| Compound | Space group | Case | Method | Remark | Result |
|---|---|---|---|---|---|
| AlN | P6_3mc | ordered alloy with B on 1 of 2 Al sites, wurtzite, charge-neutral AlBN2 supercell, space group P3m1, B occupying entire (0001) planes, uniaxial tension along [0001], other stress components relaxed | r2SCAN | - | lateral strain normal to both the tensile axis and [2-1-10] at 15% elongation -1.4 %; lateral strain normal to both the tensile axis and [2-1-10] at 16.2% elongation -1.5 %; lateral strain normal to both the tensile axis and [2-1-10] at 17.5% elongation -1.5 % |
| TaN | P-6m2 | WC prototype, [0001] tensile loading, all other stresses zero | r2SCAN | past the first instability in r2SCAN | transverse strain ε_[2-1-10] under an applied tensile strain of 17.5% -1.7 %; transverse strain ε_[2-1-10] under an applied tensile strain of 20% -1.8 %; transverse strain ε_[2-1-10] under an applied tensile strain of 22.5% -1.8 %; transverse strain ε_[2-1-10] under an applied tensile strain of 25% -1.8 %; transverse strain ε_[2-1-10] under an applied tensile strain of 27.5% -1.8 %; transverse strain ε_[2-1-10] under an applied tensile strain of 30% -1.8 % |
| GaN | P6_3mc | WZ, [2-1-10] tension, other σ_ij = 0 | r2SCAN | - | lateral strain normal to both the tensile axis and [0001] at 1% elongation -0.3 %; lateral strain normal to both the tensile axis and [0001] at 2.5% elongation -0.8 %; lateral strain normal to both the tensile axis and [0001] at 5% elongation -1.7 %; lateral strain normal to both the tensile axis and [0001] at 7.5% elongation -2.5 %; lateral strain normal to both the tensile axis and [0001] at 10% elongation -3.4 %; lateral strain normal to both the tensile axis and [0001] at 12.5% elongation -4.3 % |
| InP | F-43m | [210] tensile deformation with full transverse and shear relaxation | r2SCAN | - | transverse strain ε_[001] under an applied tensile strain of 27.5% -20.7 % |
| Si | Fd-3m | ordered alloy with O on 1 of 16 Si sites, neutral Imm2-Si15O under uniaxial tensile stress along [111] | r2SCAN | the cell distorts with no load, and only one orientation of that was followed | lateral strain normal to both the tensile axis and [01-1] at 1% elongation -0.2 %; lateral strain normal to both the tensile axis and [01-1] at 2.5% elongation -0.4 %; lateral strain normal to both the tensile axis and [01-1] at 5% elongation -0.8 %; lateral strain normal to both the tensile axis and [01-1] at 7.5% elongation -1.1 %; lateral strain normal to both the tensile axis and [01-1] at 10% elongation -1.3 %; lateral strain normal to both the tensile axis and [01-1] at 12.5% elongation -1.5 % |
| Ta | Im-3m | uniaxial tension along [111] superimposed on a constant hydrostatic tensile stress of 2 GPa, other stress components relaxed, stress and strain relative to the hydrostatic state | r2SCAN | - | lateral strain normal to both the tensile axis and [1-10] at 1% elongation -0.3 %; lateral strain normal to both the tensile axis and [1-10] at 2.5% elongation -0.8 %; lateral strain normal to both the tensile axis and [1-10] at 5% elongation -1.6 %; lateral strain normal to both the tensile axis and [1-10] at 7.5% elongation -2.4 %; lateral strain normal to both the tensile axis and [1-10] at 8.8% elongation -2.9 % |